First-principles data

[PET-OMAD-S (machine-learned potential)] TiSnS4 [Imma], -3% biaxial strain in the (001) plane: average volume per atom = 20 Å^3/atom
[hybrid DFT (HSE06)] Cu2NiSe3 [P-6m2], at a pressure of 1.5 GPa (remark: doubtful): magnetization M = 0.3 μB per atom
[DFT (r2SCAN)] Al3B5P8 [P3m1] (remark: doubtful: it includes the strain energy of another functional's geometry): formation energy from the elements = 0.0 eV atom⁻¹
[DFT (PBEsol)] ordered Mg0.5Zn0.5O [R3m], (0001) biaxial strain, ε_∥ = +2.4%, ε_⊥ = 0: low-frequency dielectric constant = 9